bare MgO(100), surface O atom (bonded to 5 Mg, and to Si of the adsorbate; 0.1 Å above the adsorbate-free surface's top heavy atom) beside intact adsorbed SiH2(NEt2)2, coverage 0.57 per nm²
functional: r2SCAN+rVV10
length of the shortest oxygen–magnesium bond: 2.19 Å
longest O-Mg bond distance: 2.27 Å
d(O–Si_ads): 1.73 Å